We ran one-shot HSE06 on r²SCAN+rVV10 orbitals and geometries on a free-standing (111) film of 5 cation layers cut from monoclinic (P21/c) HfO2 (with 3 H2O taken up on each face per 49 Å² cell) (remark: not checked against measurements) and found that its energy measured from the monoclinic (P21/c) bulk and a reservoir of free H2O at 0 K is 28.8 meV per cation.